Simulation summary

Zr2TiN3 [P-3m1, trigonal] / DFT (PBEsol) / volume: 11.0 Å^3/atom
ordered GaSbSe1.5Te1.5 [Cm, monoclinic] / PBE+D3(BJ) / volume: 26.1 Å^3/atom